DFT results

An ordered monolayer of the carboxylic acid C7H5F9O2 (R-COOH → RCOO* + ½ H2, R = 1H,1H,2H,2H-perfluorohexyl) on (100) face of bare copper (3.16 × 10¹⁴ molecules/cm², 1 per cell) was studied in rev-vdW-DF2 (remark: not checked against measurements), where its reaction energy per molecule (from the uncoated surface and the gas, negative if favourable) equals -1.28 eV, its reaction energy per area (from the uncoated surface and the gas, negative if favourable) equals -4.0 eV/nm² and its work function of the uncoated surface equals 4.81 eV. An ordered monolayer of the thiol C6H6S (R-SH → RS* + ½ H2, R = phenyl) on clean RuAl(110) (3.19 × 10¹⁴ molecules/cm², 2 per cell) was studied in rev-vdW-DF2 (remark: not checked against measurements; r2SCAN+rVV10's magnetism here may be an artefact; a ring has leant over, and binds through its carbons), where its reaction energy per molecule (from the uncoated surface and the gas, negative if favourable) equals -2.79 eV and its reaction energy per area (from the uncoated surface and the gas, negative if favourable) equals -8.9 eV/nm². Within optB88-vdW on rev-vdW-DF2 geometries, an ordered monolayer of the aminosilane C10H17NSi (O-H* + R-SiMe2(NMe2) → O-SiMe2R* + HNMe2, R = phenyl) on hydroxylated wurtzite ZnO(0001), with 5.6 bridging OH per nm² (2.77 × 10¹⁴ molecules/cm², 2 per cell) (remark: not checked against measurements; the polar slab has an unscreened field; includes a rearrangement of the surface) is found to have a reaction energy per molecule (from the uncoated surface and the gas, negative if favourable) of -1.28 eV. Within BEEF-vdW on rev-vdW-DF2 geometries, an ordered monolayer of the carboxylic acid C12H22O2 (R-COOH → RCOO* + H*, R = undec-10-enyl, H* on a surface anion) on uncoated rutile-phase SnO2(110) (4.66 × 10¹⁴ molecules/cm², 2 per cell) (remark: not checked against measurements; sensitive to the slab's thickness; not every molecule is bonded to the surface; protons moved, so the layer isn't quite the equation's product) is found to have a reaction energy per molecule (from the uncoated surface and the gas, negative if favourable) of -2.12 eV. An ordered monolayer of the phosphonic acid C2H7O3P (R-PO(OH)2 → RPO3H* + ½ H2, R = ethyl) on (111) face of bare aluminum (4.15 × 10¹⁴ molecules/cm², 2 per cell) was studied in rev-vdW-DF2 (remark: not checked against measurements; a thicker slab binds a little more weakly), where its reaction energy per molecule (from the uncoated surface and the gas, negative if favourable) equals -2.62 eV and its reaction energy per area (from the uncoated surface and the gas, negative if favourable) equals -10.9 eV/nm². Within BEEF-vdW on rev-vdW-DF2 geometries, an ordered monolayer of the phosphonic acid C6H7O3P (R-PO(OH)2 → RPO3* + H2, R = phenyl) on bare Pt(111) (4.28 molecules per nm², 2 per cell) (remark: not checked against measurements) is found to have a reaction energy per molecule (from the uncoated surface and the gas, negative if favourable) of 0.43 eV and a work function of the uncoated surface of 5.92 eV. An ordered monolayer of the amine C18H39N (R-NH2 → RNH2*, R = octadecyl) on uncoated rutile-phase GeO2(110) (3.74 × 10¹⁴ molecules/cm², 2 per cell) was studied in rev-vdW-DF2 (remark: not checked against measurements; sensitive to the slab's thickness), where its reaction energy per molecule (from the uncoated surface and the gas, negative if favourable) equals -2.95 eV and its reaction energy per area (from the uncoated surface and the gas, negative if favourable) equals -11.0 eV/nm². Within optB88-vdW on rev-vdW-DF2 geometries, an ordered monolayer of the thiol C4H10S (R-SH → RS* + H*, R = butyl, H* on a surface anion) on clean AlN(10-10) (3.24 × 10¹⁴ molecules/cm², 1 per cell) (remark: not checked against measurements) is found to have a reaction energy per molecule (from the uncoated surface and the gas, negative if favourable) of -3.47 eV.